Simulation summary

[HISS] oxygen vacancy in amorphous In–Ga–O (In:Ga = 2:1), sample average (remark: a learned potential made the glass; not checked against measurements; some of its traps are shallow in r2SCAN, and may ionise in a larger cell): transition level below conduction band (+2/0, between each charge's most stable site) = -0.30 eV
[harmonic transition-state theory on optB88-vdW//rev-vdW-DF2] H loss from adsorbed CNH₂ to give CNH* and H* on β-Mo₂N(001) with Mo/N termination (remark: the same calculation in rev-vdW-DF2 missed its lab check on barriers): log10 of the forward rate constant in s⁻¹ (200 °C) = 1.0, log10 of the forward rate constant in s⁻¹ (300 °C) = 3.2, log10 of the forward rate constant in s⁻¹ (400 °C) = 4.8
[HSE06 ΔSCF on r2SCAN+rVV10 geometries] amorphous Al2O3 with 7.2 OH per nm², In atom (bonded to 3 Cl, and to 3 O of the surface) of intact adsorbed InCl3, coverage 0.90 per nm² (remark: not checked against measurements; one small patch, and a learned potential made the glass; the surface is metastable, as it has a lower form; a bond of the surface opens): core-level In 3d5/2 binding-energy shift (relative to In bonded to 3 Cl in gaseous InCl3) = -2.84 eV
[LAK + Boltzmann transport with a constant mean free path] Ba5Al5Sn [P-6m2], r2SCAN structure (remark: the same calculation in r2SCAN missed its lab check): ordinary weak-field Hall coefficient at 295 K (negative if electron-like) (field along a) = 13.8 ×10⁻¹⁰ m³/C, ordinary weak-field Hall coefficient at 295 K (negative if electron-like) (field along c) = -5.20 ×10⁻¹⁰ m³/C, ordinary weak-field Hall coefficient at 295 K (negative if electron-like) (averaged over directions) = 7.44 ×10⁻¹⁰ m³/C
[scalar-relativistic r2SCAN] an isolated pair of neutral Co and Zr atoms, lowest electronic state found, classical scattering by the repulsive part of the potential, Co striking Zr at rest, by laboratory energy (remark: not checked against measurements): nuclear stopping cross section (at 165 eV) = 278 eV Å², nuclear stopping cross section (at 494 eV) = 547 eV Å², nuclear stopping cross section (at 1646 eV) = 1060 eV Å², nuclear stopping cross section (at 4938 eV) = 1670 eV Å²
[RPBE + harmonic transition-state theory on rescaled rev-vdW-DF2 geometries and vibrations] inward diffusion of N at the Al-terminated θ-CuAl2(001) surface, 1.4 N atoms/nm², from its most stable site on the surface to that up to 2.15 Å deep (remark: not checked against measurements): log10 of the rate constant in s⁻¹ (200 °C) = -4.2, log10 of the rate constant in s⁻¹ (300 °C) = -1.2, log10 of the rate constant in s⁻¹ (400 °C) = 0.9
[r2SCAN with HSE06 band edges] ordered inverse spinel zinc orthostannate [#91], Sr incorporated on the Sn sublattice, each chemical potential set to the energy per atom of the pure element (remark: not checked against measurements): formation energy with Fermi level in mid gap = 2.44 eV, most stable charge with Fermi level in mid gap = -2 e
[r2SCAN+rVV10] polar orthorhombic Hf₀.₅Zr₀.₅O₂ (space group Pca2_1) with 12.5% of the cations replaced by Ga and 12.5% by Nb, stress-free boundary conditions, one quasirandom Hf₁₂Zr₁₂Ga₄Nb₄O₆₄ simulation cell, whole-cell polarization switching that swaps polar and spacer layers (remark: another path to the same state is lower): volume per cation site (at the transition state) = 34.47 Å³, calculated band gap (at the transition state) = 3.8 eV
[ωB97M(2)//PBE0-D3(BJ)] gas-phase reaction Co(MeCp)2 + HF → Co(MeCp)F + MeCpH (remark: not checked against measurements; the saddle lies below the separated products; far from the other functionals; a ground state's spin is unsure; the products need a change of spin; the barrier from the reactants' complex may be much higher): activation enthalpy at 298 K (one step, from separated reactants) = 142.2 kJ/mol
[RPBE//rev-vdW-DF2] the reaction SiIOH* → OH* + SiI* on Si-terminated hexagonal MoSi2(10-11) (remark: not checked against measurements): reaction energy (each species adsorbed separately) = -0.29 eV
[scalar-relativistic r2SCAN] an isolated pair of neutral Cl and Xe atoms, lowest electronic state found: highest occupied orbital energy (2 Å apart) = -3.88 eV, highest occupied orbital energy (2.2 Å apart) = -5.13 eV, highest occupied orbital energy (2.4 Å apart) = -6.20 eV, highest occupied orbital energy (2.6 Å apart) = -7.07 eV, highest occupied orbital energy (2.8 Å apart) = -7.57 eV
[scalar-relativistic r2SCAN] free pair of neutral antimony and tungsten atoms, lowest state found, φ defined by V(r) = (Z_1Z_2e²/4πε_0r)φ(r) (remark: not checked against measurements): screening function (0.9 Å apart) = 0.00758, screening function (1 Å apart) = 0.00536
[r2SCAN molecular dynamics] clean Cu(111) surface, one impact of a neutral 35 eV Ar atom, normal incidence, impact parameters 0.71 and 1.90 Å to two top-layer Cu atoms, slab at 0 K, depth measured from the topmost host atom, positive inward (remark: one trajectory, not a mean): depth of the projectile (at 29.8 fs) = -0.81 Å, depth of the projectile (at 43 fs) = -0.81 Å, depth of the projectile (at 69 fs) = -1.82 Å, depth of the projectile (at 81.4 fs) = -2.40 Å, depth of the projectile (at 93.6 fs) = -2.98 Å, depth of the projectile (at 118 fs) = -4.15 Å
[HSE06 ΔSCF on r2SCAN+rVV10 geometries] (101) face of alpha-cristobalite SiO₂ carrying 4.9 hydroxyls per square nanometre as single silanols, Hf atom (in H5HfO3Si; bonded to 3 O, and to 2 O of the surface) of the adsorbed product of the step Hf-O-H* + SiH3(NiPr2) → Hf-O-SiH3* + HNiPr2 (earlier: HfCl4 binds at O-H and loses Cl as HCl, then H2O replaces the grafted group's Cl with OH, releasing HCl (three times)), surface coverage 0.61 nm⁻² (remark: not checked against measurements; the product may have lower forms; less sure for a transition metal in a compound): core-level Hf 4f7/2 binding-energy shift (relative to Hf bonded to 4 Cl in gaseous HfCl4) = -1.49 eV
[optB88-vdW//r2SCAN+rVV10] clean Ru(0001) surface, reaction Hf(NMe2)4 → Hf(NMe2)3* + NMe2* (Hf(NMe2)4 = tetrakis(dimethylamido)hafnium) at a full inhibitor layer of isopropanol (bound by iPrOH → C3H7O* + ½ H2; 3.8 per nm²), less one molecule per cell,, A = 1.57 nm² per cell (remark: not checked against measurements; the inhibitors move aside, over an unknown barrier): reaction energy (from the separated reactants to the adsorbed products) = 0.26 eV
[hybrid DFT (HSE06)] rhombohedral perovskite lanthanum aluminate, La vacancy, ground-state structure at each charge state q (remark: rough, as the host's stress is far from linear; the supercell may bias an open shell's anisotropy; it may have changed its form; not checked against measurements): transition level above the valence band top at +1% strain under uniaxial stress along [100] in the most favourable orientation (-2/-3) = 0.791 eV
[DFT (r2SCAN)] regular Si–Si pair bond in the near-interface region of Si₄O₅N₂ on Si(001), 1.0 Å into the Si from interface 1, total charge 0, reaction: among the atoms of Si-Si + HCl, a step that breaks Si-Si and Cl-H and forms Si-H, Si-Cl and Si-H (remark: one path at one site in one model; a more direct path may be much lower; only H's modes are counted; not checked against measurements): zero-point correction to the forward barrier (with hydrogen) = -0.094 eV, zero-point correction to the forward barrier (with deuterium) = -0.066 eV, zero-point correction to the reverse barrier (with hydrogen) = -0.077 eV, zero-point correction to the reverse barrier (with deuterium) = -0.054 eV, zero-point correction to the reaction energy (with hydrogen) = -0.017 eV, zero-point correction to the reaction energy (with deuterium) = -0.012 eV
[PBE0-D3(BJ)] the gas-phase reaction SnMe2(NMe2)2 → SnMe2(NMe2) + NMe2 (remark: not checked against measurements): bond dissociation enthalpy at 298 K = 234.7 kJ/mol, reaction entropy at 298 K and 1 bar = 190 J/(mol K)
[r2SCAN+rVV10] w-AlN:Y with Y at 8.33% of cation sites, (0001) thin film under -3% biaxial strain, one quasirandom Al₄₄Y₄N₄₈ supercell: mean Born effective charge of Al (perpendicular to c) = 2.54 e, mean Born effective charge of Al (along c) = 2.68 e, mean Born effective charge of Y (perpendicular to c) = 3.28 e, mean Born effective charge of Y (along c) = 3.33 e, mean Born effective charge of N (perpendicular to c) = -2.60 e, mean Born effective charge of N (along c) = -2.73 e
[DFT (r2SCAN)] substitutional nitrogen impurity (N_O) in low-density (4.75 g cm⁻³) amorphous InGaZnO₄, where the host O had bonds of 1.86 Å to Ga and 1.96, 2.00 and 2.07 Å to Zn, Fermi level at the bottom of the conduction band, with respect to 1/2 N₂ and 1/2 O₂ (remark: a learned potential made the glass; not checked against measurements, and a related check on crystals missed; one site in one model; the holes would rather be in the valence band): formation energy (charge +1) = 6.29 eV
[B2GP-PLYP-D3(BJ)//ωB97X-D3(BJ)] gaseous Si(CH2Ph)F3, name: (benzyl)trifluorosilane (remark: the ion is at best metastable): adiabatic electron affinity = -0.66 eV
[hybrid DFT (HSE06)] Pca2_1 ZrO₂:Ge with 3.12% Ge on the cation sublattice and 1.56% uncompensated O vacancies on the O sublattice, fully relaxed, single Zr₃₁GeO₆₃ SQS (remark: not checked against measurements): calculated band gap (counting any defect levels) = 3.8 eV
[HSE06 on r2SCAN geometries] non-crystalline In–Ga–Zn oxide with [In]:[Ga]:[Zn] = 2:2:1, O atom (bonded to 1 Ga and 2 Zn at 1.82 to 1.94 Å), quenched sample no. 8, free of defects (remark: such values missed their lab check; a learned potential made the glass): quadrupole coupling C_Q of ¹⁷O = 4.86 MHz
[DFT-LDA] charge-compensated Gd-doped tetragonal HfO₂ (P42/nmc) with Gd on 6.25% of cation sites and vacancies on 1.56% of O sites, epitaxially strained to the (001) plane of the polar phase at +2% biaxial strain, in its own lowest-energy orientation, single Hf₃₀Gd₂O₆₃ SQS (remark: not checked against measurements; the tetragonal cell is distorted, and is tetragonal only on average): mean optical permittivity = 4.97